Compound & Symmetry & Case & Functional & Remark & Result \\
\hline
C4H8N10O8 & P-1 & -0.8% biaxial strain in the (010) plane & rVV10 & doubtful & harmonic mean of the directional hole effective masses 4.667 m0 \\
Sr2CdZnO2S2 & P3m1 & - & TASK & - & harmonic mean of the directional hole effective masses 0.727 m0 \\
C$_{5}$H$_{8}$F$_{4}$N$_{2}$O & C2/c, No. 15 & +1.5% biaxial strain parallel to (001) & r2SCAN+D3(BJ) & doubtful & harmonic mean of the directional hole effective masses 8.864 m0 \\
BiLi$_{9}$Sb$_{2}$ & Immm, No. 71 & -0.75% biaxial strain parallel to (001) & PBEsol & - & harmonic mean of the directional hole effective masses 0.252 m0; strain energy per atom 0.560 meV atom⁻¹; ⟨σ$_{∥}$⟩ (tension positive) -0.696 GPa \\
HgNaPS$_{4}$ & I$\bar{4}$, No. 82 & - & r²SCAN & - & harmonic mean of the directional hole effective masses 1.575 m0 \\
burnt lime (CaO) & P6$_{3}$/mmc, No. 194 & - & PBEsol & - & harmonic mean of the directional hole effective masses 0.786 m0; median photon energy of the optical transitions 8.418 eV \\
O$_{2}$SnZn & Pmmn, No. 59 & - & PBEsol+D3 & - & harmonic mean of the directional hole effective masses 0.682 m0 \\
BaAl2TiO6 & P4/mmm & on the lattice of BaAl2HfO6 & LAK & - & harmonic mean of the directional hole effective masses 2.022 m0 \\
rhombohedral bismuth iron oxide & R3c, No. 161 & - & r2SCAN+rVV10 & doubtful & harmonic mean of the directional hole effective masses 1.412 m0 \\
AsCoO$_{4}$ & Pnc2, No. 30 & - & r²SCAN & doubtful & harmonic mean of the directional hole effective masses 2.770 m0 \\
C4H10N2O4 & P212121 & -0.5% biaxial strain in the (001) plane & rVV10 & - & harmonic mean of the directional hole effective masses 4.720 m0; strain energy per atom 0.062 meV atom⁻¹; ⟨σ$_{∥}$⟩ (tension positive) -0.241 GPa \\
Al$_{4}$Ga$_{2}$N$_{3}$P$_{3}$ & Cm, No. 8 & +1% biaxial strain parallel to (100) & PBEsol & doubtful: the gap is so narrow that the bands may be inverted & harmonic mean of the directional hole effective masses 0.469 m0 \\
C$_{15}$H$_{15}$N$_{3}$O$_{2}$ & P$\bar{1}$, No. 2 & 1 GPa & rVV10 & - & harmonic mean of the directional hole effective masses 2.405 m0 \\
C$_{18}$H$_{14}$O$_{2}$S$_{2}$ & P$\bar{1}$, No. 2 & 1 GPa & rVV10 & - & harmonic mean of the directional hole effective masses 1.429 m0 \\
CsFeH$_{6}$RbZn & P3m1, No. 156 & - & optB88-vdW & doubtful & harmonic mean of the directional hole effective masses 8.605 m0 \\
Ca$_{4}$O$_{10}$Zr$_{3}$ & I4/mmm, No. 139 & 2 GPa & r²SCAN & - & harmonic mean of the directional hole effective masses 1.407 m0 \\
AgGaO$_{8}$Se$_{2}$ & C2/m, No. 12 & - & PBEsol & doubtful & harmonic mean of the directional hole effective masses 3.244 m0 \\
Br$_{4}$PbTl$_{2}$ & C2/m, No. 12 & -3.6% [100] uniaxial strain & GLLB-SC & - & harmonic mean of the directional hole effective masses 0.556 m0 \\
C$_{4}$O$_{6}$ & P2$_{1}$/c, No. 14 & - & HSE06+D3(BJ) & doubtful & harmonic mean of the directional hole effective masses 4.694 m0 \\
GePt$_{4}$Si$_{2}$SnZr$_{4}$ & Pm, No. 6 & +2.4% [001] uniaxial strain, lateral dimensions fixed & PBEsol & - & harmonic mean of the directional hole effective masses 0.443 m0; strain energy per atom 8.552 meV atom⁻¹; uniaxial stress (+ tensile, − compressive) 5.735 GPa \\
CrFrS$_{2}$ & R$\bar{3}$m, No. 166 & - & MS2 & - & harmonic mean of the directional hole effective masses 0.707 m0; highest spin magnetic moment among all atomic sites 2.980 Bohr magnetons \\
C6H18AlCl3N2 & Pnma & -1% uniaxial strain along [100] & rVV10 & doubtful & harmonic mean of the directional hole effective masses 2.907 m0 \\
Cs$_{4}$CuRbSb$_{2}$ & R$\bar{3}$m, No. 166 & +2% [1$\bar{1}$00] uniaxial strain, lateral dimensions fixed & LDA & doubtful: the gap is so narrow that the bands may be inverted & harmonic mean of the directional hole effective masses 0.875 m0 \\
Br$_{5}$Cs$_{2}$Sc & P4/mmm, No. 123 & - & PBEsol & doubtful & harmonic mean of the directional hole effective masses 1.149 m0 \\
AlO$_{6}$Pb$_{2}$Ta & Fm$\bar{3}$m, No. 225 & - & r²SCAN & - & harmonic mean of the directional hole effective masses 0.463 m0; arithmetic mean of the Voigt and Reuss shear moduli 100.7 GPa; E$_{Hill}$ 257.0 GPa; Poisson's ratio (Voigt–Reuss–Hill average) 0.277; longitudinal acoustic velocity (polycrystalline average) 5.745 km s⁻¹ \\
barium lithium orthosilicate (Li$_{2}$BaSiO$_{4}$) & I$\bar{4}$2m, No. 121 & +2% biaxial strain parallel to (100) & PBEsol+D3(BJ) & doubtful & harmonic mean of the directional hole effective masses 1.185 m0 \\
Ca4TiN4 & P-1 & -3% uniaxial strain along [001] & r²SCAN & - & harmonic mean of the directional hole effective masses 1.498 m0; strain energy per atom 3.511 meV atom⁻¹; uniaxial stress (+ tensile, − compressive) -2.132 GPa \\
Te2SeSO8 & Cm & -0.8% uniaxial strain along [100] & PBEsol & doubtful & harmonic mean of the directional hole effective masses 2.659 m0 \\
C$_{22}$H$_{12}$N$_{2}$O$_{2}$S & P$\bar{1}$, No. 2 & - & rVV10 & doubtful & harmonic mean of the directional hole effective masses 6.104 m0 \\
Al$_{4}$BaO$_{7}$ & C2/c, No. 15 & +3.6% [001] uniaxial strain & PBEsol & doubtful & harmonic mean of the directional hole effective masses 1.996 m0 \\
Ba$_{2}$BiKO$_{5}$ & Immm, No. 71 & -1.5% biaxial strain in (010), no Poisson relaxation & HSE06 & doubtful & harmonic mean of the directional hole effective masses 1.829 m0 \\
Al$_{5}$As$_{4}$In$_{2}$P$_{3}$ & R3m, No. 160 & - & PBEsol & - & harmonic mean of the directional hole effective masses 0.239 m0 \\